Computed values

InPt/amorphous Al2O3 interface / r²SCAN (remark: a learned potential made the glass; this method failed a lab check: effective work function on HfO₂) / effective workfunction Φ_eff: 4.26 eV
TiZr on amorphous Al2O3 / r²SCAN (remark: a learned potential made the glass; this method failed a lab check: effective work function on HfO₂) / effective workfunction Φ_eff: 3.71 eV
Ru/amorphous Al2O3 interface / r²SCAN (remark: a learned potential made the glass; this method failed a lab check: effective work function on HfO₂) / effective workfunction Φ_eff: 4.54 eV
Pt3Si on amorphous Al2O3 / r²SCAN (remark: a learned potential made the glass; this method failed a lab check: effective work function on HfO₂) / effective workfunction Φ_eff: 5.05 eV